First-principles data

We ran DFT (PBEsol) on tetragonal MnBiO₄ (space group I4₁/amd) and found that its magnetic moment is 0.33 μB per atom.
We ran HSE06 hybrid DFT on the (001) surface of Ag2Cu (space group Fmmm) (16.4 Å film) (remark: doubtful: it includes the strain energy of another functional's geometry) and found that its specific surface energy is 0.83 J/m^2.
When a substitutional Ga impurity at the Al site (GaAl) (site 1 of 3) in tetragonal Sr₂MgIn₃Al₄ (space group P4̄m2) (sublattice concentration 1/16) is calculated with TM (remark: doubtful: it includes the strain energy of another functional's geometry), the substitution energy is -0.27 eV.
When a neutral interstitial N atom (Nᵢ) in trigonal SrCaSi (space group P31m) (27-atom supercell) is calculated with HSE06 hybrid DFT, the net spin magnetic moment per cell is 1 μ_B and the highest spin moment of any atom is 0.050 μ_B.
When a substitutional Li impurity at the vanadium site (Li_V) in tetragonal ZnV₂O₄ (space group I4₁/amd) (sublattice concentration 1/8) is calculated with r2SCAN meta-GGA (remark: doubtful: the run may have ended in a false, metastable or unconverged electronic or spin state), the substitution energy is 0.28 eV.
When a (1 1 0)-oriented monoclinic Ti₈Ir₂Ga surface (space group C2/m) (slab thickness = 8.2 Å) is calculated with MACE-MPA-0 (machine-learned potential), the specific surface energy is 2.04 J/m^2.
We ran DFT (PBEsol) on a (0 0 1)-oriented tetragonal Ni₄Cu₄Zn surface (space group I4/mmm) (slab thickness = 3.6 Å) and found that its DOS near E_F (about ±0.2 eV) is 1.495 states/eV per atom.
When a neutral Ca vacancy (VCa) in tetragonal CaY₂AlO (space group P4/mmm) (30-atom supercell) is calculated with DFT (PBEsol), the DOS near E_F (about ±0.4 eV) is 0.394 states/eV per atom.
We ran HSE06 hybrid DFT on a (100)-oriented slab of Pd₄Au₄Bi (ca. 9 Å thick, in the ordered crystal's own setting, outermost Au sites occupied by Li) and found that its computed bandgap energy is 0.00 eV.
When a (1 1 0)-oriented tetragonal Sc₅RhGa₄ surface (space group P4/mmm) (slab thickness = 9.3 Å) is calculated with r2SCAN meta-GGA, the mean nearest-neighbor separation is 2.820 Å, the separation of the film's two opposite outermost atomic planes is 7.300 Å and the closest atom–atom distance is 2.585 Å.
When a (1 1 0)-oriented tetragonal Nb₅Cr₄Fe surface (space group P4/mmm) (slab thickness = 4.3 Å) is calculated with HSE03 (remark: doubtful: it includes the strain energy of another functional's geometry), the specific surface energy is 1.99 J/m^2.
When monoclinic V₉W₂ (space group C2/m) is calculated with DFT (PBEsol), the DOS near E_F (about ±0.4 eV) is 1.385 states/eV per atom.